DFT results

1. cubic Al3 Ca4 Ga3 O12 Te1 (P4̄3n): r2SCAN, of the electrons alone, at long wavelengths refractive index 1.724, birefringence 0.000
2. orthorhombic NaAlF₄ (sodium aluminum tetrafluoride) (Pnma): r2SCAN, of the electrons alone, at long wavelengths refractive index 1.360, birefringence 0.009
3. MgBeF4 (I-4): r2SCAN, of the electrons alone, at long wavelengths refractive index 1.219, birefringence 0.001
4. MgF2 (I41/amd): r2SCAN, of the electrons alone, at long wavelengths refractive index 1.364, birefringence 0.009; vs observed: MgF2 (P42/mnm): refractive index = 1.38 (at 500 nm), size of the birefringence = 0.012 (single crystal, at 589.3 nm)